Calculated properties

Task: estimate the r²SCAN+rVV10 result for LaCd₃PSe₃ (R3m).
Answer: crystallographic density D_x 5.52 g cm⁻³, decomposition energy (negative if stable) 28 meV per atom and atomization energy per atom 3.50 eV/atom